First-principles data

r²SCAN+rVV10 run on cluster of 3 magnesium atoms on the otherwise adsorbate-free (110) face of rutile TiO2, most stable isomer not lying flat on the surface (remark: depends on the slab's thickness) finished: minimum Mg–Mg distance within the cluster = 3.02 Å, shortest interatomic distance to O in the surface = 1.95 Å, cluster charge by Bader (QTAIM) partitioning = 2.72 e, total Hirshfeld spin moment of the cluster = 0.9 μB, cluster–substrate binding energy excluding the relaxation of the detached cluster (positive = bound) = 6.07 eV
r²SCAN+rVV10 run on Mg_6 supported on CH3-passivated Si(111), every top-layer Si atom capped by a single CH3, energetically best arrangement flat on the substrate finished: minimum Mg–Mg distance within the cluster = 3.17 Å, shortest interatomic distance to H in the surface = 3.26 Å, cluster charge by Bader (QTAIM) partitioning = 0.22 e, total Hirshfeld spin moment of the cluster = 0.0 μB, cluster–substrate binding energy excluding the relaxation of the detached cluster (positive = bound) = 0.92 eV
r²SCAN+rVV10 run on Mg_5 cluster on clean Si-Co-Si-trilayer-terminated CoSi2(111), most stable isomer not lying flat on the surface finished: minimum Mg–Mg distance within the cluster = 2.93 Å, shortest interatomic distance to Si in the surface = 2.60 Å, cluster charge by Bader (QTAIM) partitioning = 5.22 e, total Hirshfeld spin moment of the cluster = 0.6 μB, cluster–substrate binding energy excluding the relaxation of the detached cluster (positive = bound) = 10.74 eV
r²SCAN+rVV10 run on GaAs(110)-supported Mg_4 cluster (bare support), most stable isomer not lying flat on the surface (remark: the heaped form may be barely stable, or a saddle) finished: minimum Mg–Mg distance within the cluster = 2.80 Å, shortest interatomic distance to Ga in the surface = 2.58 Å, total Hirshfeld spin moment of the cluster = 0.0 μB, cluster–substrate binding energy excluding the relaxation of the detached cluster (positive = bound) = 3.89 eV
r²SCAN+rVV10 run on a 6-atom Mg cluster on monolayer 1T-HfS2, lowest flat-lying form (remark: the flat form isn't level) finished: minimum Mg–Mg distance within the cluster = 2.89 Å, shortest interatomic distance to S in the surface = 2.46 Å, total Hirshfeld spin moment of the cluster = 0.0 μB, cluster–substrate binding energy excluding the relaxation of the detached cluster (positive = bound) = 6.14 eV